DFT results

Task: estimate the r2SCAN+SOC result for LiZnAuSn [F-43m] (using the LiScAuSn cell parameters).
Answer: electronic DOS in a window of about ±0.2 eV centered on the Fermi energy 0.242 states/eV per atom and Fermi-surface average of vF 10.32 10⁵ m/s

Task: estimate the LDA result for CSi3 [P3m1] (-1% biaxial strain in the (0001) plane).
Answer: electronic DOS in a window of about ±0.2 eV centered on the Fermi energy 0.184 states/eV per atom

Q: What does LAK give for Ag5AuIn2 [C222] (+0.8% uniaxial strain along [010]) (remark: doubtful: the k-mesh, or the interpolation on it, may be too coarse)?
A: The electronic DOS in a window of about ±0.2 eV centered on the Fermi energy is 0.281 states/eV per atom.

Task: estimate the r2SCAN result for Z-phase NbCrN (-1.5% biaxial strain parallel to (001), zero out-of-plane strain).
Answer: electronic DOS in a window of about ±0.2 eV centered on the Fermi energy 0.336 states/eV per atom, strain energy 13.37 meV atom⁻¹ and half-trace of the in-plane stress tensor (compression negative) -13.40 GPa

Task: estimate the GFN1-xTB (tight binding) result for ordered Sn0.125Ge0.625Si0.25 [P3m1] (-0.5% uniaxial deformation along [0001]).
Answer: electronic DOS in a window of about ±0.2 eV centered on the Fermi energy 0.103 states/eV per atom, strain energy 0.219 meV atom⁻¹ and σ (uniaxial, tension positive) -0.552 GPa

Q: What does PBEsol give for Co2PtNiSi4 [Pm] (-1.5% equibiaxial strain in (001))?
A: The electronic DOS in a window of about ±0.2 eV centered on the Fermi energy is 0.263 states/eV per atom, the strain energy is 6.541 meV atom⁻¹ and the half-trace of the in-plane stress tensor (compression negative) is -5.648 GPa.

Q: What does r2SCAN give for hcp elemental cadmium?
A: The electronic DOS in a window of about ±0.2 eV centered on the Fermi energy is 0.200 states/eV per atom and the Fermi-surface average of vF is 15.14 10⁵ m/s.

Q: What does PBE give for Mo4FeCoB4 [P4/m] (-2% equibiaxial strain in (110))?
A: The electronic DOS in a window of about ±0.2 eV centered on the Fermi energy is 0.560 states/eV per atom, the spin polarisation in the vicinity of the Fermi level is -16.96 %, the highest spin moment of any atom is 1.763 μ_B, the strain energy is 16.03 meV atom⁻¹ and the half-trace of the in-plane stress tensor (compression negative) is -12.34 GPa.

Experiment gives MnNi3 (Pm-3m) an ordered moment of 3.18 μB (for Mn, ordered alloy, average Mn moment).
Q: What does RPBE give for MnNi3 [Pm-3m]?
A: The electronic DOS in a window of about ±0.2 eV centered on the Fermi energy is 1.061 states/eV per atom, the Fermi-surface average of vF is 2.512 10⁵ m/s, the spin polarisation in the vicinity of the Fermi level is 13.87 % and the highest spin moment of any atom is 2.949 μ_B.

Q: What does LDA+U give for AlVO2Se2 [P-6m2] (external pressure of 6 GPa)?
A: The electronic DOS in a window of about ±0.2 eV centered on the Fermi energy is 0.364 states/eV per atom and the highest spin moment of any atom is 0.881 μ_B.

Q: What does PBE give for LaFe2P2 [I4/mmm] (+0.8% equibiaxial strain in (001))?
A: The electronic DOS in a window of about ±0.2 eV centered on the Fermi energy is 0.710 states/eV per atom, the strain energy is 1.330 meV atom⁻¹ and the half-trace of the in-plane stress tensor (compression negative) is 1.835 GPa.

Q: What does PBEsol give for NbWCN [Pmma] (-1.5% equibiaxial strain in (001))?
A: The electronic DOS in a window of about ±0.2 eV centered on the Fermi energy is 0.232 states/eV per atom, the strain energy is 11.02 meV atom⁻¹ and the half-trace of the in-plane stress tensor (compression negative) is -11.46 GPa.

Task: estimate the LDA+SOC result for nickel monoselenide (NiSe) [P42/mmc] (-3% uniaxial deformation along [001]) (remark: doubtful: the average over energy may be far from the value at the Fermi level itself, and can even change the other way).
Answer: electronic DOS in a window of about ±0.2 eV centered on the Fermi energy 0.531 states/eV per atom

Task: estimate the LDA result for PtZn2 [Fm-3m].
Answer: electronic DOS in a window of about ±0.2 eV centered on the Fermi energy 0.291 states/eV per atom and Fermi-surface average of vF 10.36 10⁵ m/s

Q: What does PBEsol give for WC-type molybdenum monophosphide?
A: The electronic DOS in a window of about ±0.2 eV centered on the Fermi energy is 0.386 states/eV per atom and the Fermi-surface average of vF is 6.274 10⁵ m/s.

Task: estimate the PBEsol result for Th3Si2 [P4/mbm] (on the lattice of Th3Ge2).
Answer: electronic DOS in a window of about ±0.2 eV centered on the Fermi energy 0.812 states/eV per atom